With r2SCAN+rVV10+SOC, we obtain for Ag3 Al2 Ta1 [P6_3/mmc] (on the lattice of TaCu3Al2) a calculated band gap of 0.00 eV. Calculations on Cd1 Pb1 S1 Te1 [R3m] (at 1.5 GPa) with GGA-PBEsol yield a calculated band gap of 0.00 eV. With vdW-DF3-opt2, we obtain for Nb11 Ti1 [Immm] (at 8 GPa) a calculated band gap of 0.00 eV. Calculations on Ti2Cu3 [P4/nmm] (+3.6% biaxial strain in the (001) plane) with AM05 yield a calculated band gap of 0.00 eV. Calculations on Ba2 Bi1 O2 P1 Te3 [Cm] with HSE yield a calculated band gap of 1.26 eV. With GGA-PBEsol, we obtain for Ge6 S1 Se3 Te2 [P3m1] (+3% biaxial strain in the (0001) plane) a calculated band gap of 0.20 eV. With GW (G0W0 from r2SCAN), we obtain for HfSSe [P63mc] a calculated band gap of 1.73 eV. With TM, we obtain for tungsten trisulfide (WS3) [Pm-3m] (+1% uniaxial strain along [111]) a calculated band gap of 0.00 eV. With GW (G0W0 from r2SCAN), we obtain for Br6 Na1 V1 [F-43m] a calculated band gap of 1.63 eV. Calculations on C30H36Br2N2O4 [P-1] (at 1.5 GPa) with HSE06+D3(BJ) yield a calculated band gap of 2.00 eV. Calculations on Al3 As1 P2 [P3m1] with GGA-PBEsol yield a calculated band gap of 1.22 eV. Calculations on Ta2Sn2S6TeSe [Cm] with HSE yield a calculated band gap of 0.00 eV. With HSE, we obtain for IrCuC4 [Cmmm] a calculated band gap of 0.00 eV. Calculations on Al2 Ga2 N1 Sb3 [P3m1] with GGA-PBEsol yield a calculated band gap of 0.00 eV. With PBEsol0, we obtain for Al1 Cl6 La1 [C2] a calculated band gap of 6.49 eV. Calculations on Nb11 Ru1 [Immm] (+3% uniaxial strain along [010], other dimensions held) with GGA-PBEsol yield a calculated band gap of 0.00 eV. With HSE, we obtain for calcium scandate (CaSc2O4) [Pnma] (at 20 GPa) a calculated band gap of 5.15 eV. Calculations on stannite Cu2HgGeS4 [I-42m] (-3% biaxial strain in the (110) plane, other dimensions held) with r²SCAN yield a calculated band gap of 0.43 eV. As measured, unstrained Cu2HgGeS4 (high-temperature orthorhombic, Pmn21) has a band gap of 1.6 eV. With M08-SO, we obtain for Se1 Sn3 Te2 [P-3m1] a calculated band gap of 1.83 eV. Calculations on baddeleyite titanium dioxide (+1% uniaxial strain along [010]) with HSE yield a calculated band gap of 3.83 eV. When TiO2 (TiO2(B)) is measured, the band gap is 3.0 eV (n-type). Calculations on As2 Pd1 U1 [P4/nmm] with DFT-LDA yield a calculated band gap of 0.00 eV. With HSEsol+SOC, we obtain for Bi1 Ir1 Ti6 [Pm-3] (at 6 GPa) a calculated band gap of 0.00 eV. Calculations on Al1 Au4 Ga3 Te8 [P1] (on the lattice of Ag4AlGa3Te8) with HSE yield a calculated band gap of 0.99 eV. With r2SCAN-L, we obtain for PbSnCdSe3 [Imm2] a calculated band gap of 0.16 eV.